orthorhombic Rb₅Au₃O₂ (space group Pbam), (100) slab, 14.6 Å thick film / HSE06 hybrid DFT / conduction band minimum below the vacuum level 1.70 eV
orthorhombic Sr₂SnO₄ (space group Pbam), point defect In_Sn, 1/4 substitution / rMGGAC / total magnetic moment per cell 1 μ_B / maximum local spin moment 0.168 μ_B